- a free-standing (011) film of 8 cation layers cut from polar orthorhombic (Pca21) ZrO2, polar axis c, with 2 H2O taken up on each face and 1 × (H⁺ taken off on the positive face and H⁺ added on the negative face) per 38 Å² cell: r2SCAN+rVV10 (remark: not checked against measurements) effective coordination number in cation layer 7, counted from the positively polarized surface 6.7, effective coordination number in cation layer 8, counted from the positively polarized surface 6.2